When Hf3CN2 (space group I4/mmm) is calculated with PBEsol, the density of states within about 0.2 eV of the Fermi level is 0.237 states/eV per atom, the Drude plasma energy (mean over directions) is 6.852 eV, the Drude plasma energy (in the basal plane) is 7.512 eV, the Drude plasma energy (along c) is 5.291 eV, the resistivity times mean free path, ρλ (mean over directions) is 10.16 10⁻¹⁶ Ω m² and the resistivity times mean free path, ρλ (in the basal plane) is 8.594 10⁻¹⁶ Ω m².